Ag15Sn7TcBSe8S16 (P1)
functional: r²SCAN+rVV10
largest atomic moment: 3.11 μB
magnetisation: 0.00 T
lead of parallel spins over the best other order: -6 meV per magnetic atom

BaCd4Al12Se9S12 (Fmm2), neutral Cd vacancy
functional: r²SCAN+rVV10
change of the net moment by a vacancy: 0.00 μB